[transition-state theory on r²SCAN+rVV10] OH-terminated amorphous HfO2 (6.7 OH nm⁻²), (cyclopentadienyl)trimethoxohafnium adsorbed on a full inhibitor layer of aniline (bound by aniline + OH* → C6H6N* + H2O; 4.2 per nm²), lateral cell area: 1.19 nm² (remark: not checked against measurements; one patch of a glass that a learned potential made; with estimated vibrations): E_a(molecular desorption, 250 °C) in the Arrhenius rate law = 0.62 eV, base-10 logarithm of the Arrhenius A factor for non-dissociative desorption in s⁻¹ at 250 °C = 18.3, log10 of the rate coefficient for molecular desorption in s⁻¹ at 150 °C = 11.0, log10 of the rate coefficient for molecular desorption in s⁻¹ at 250 °C = 12.4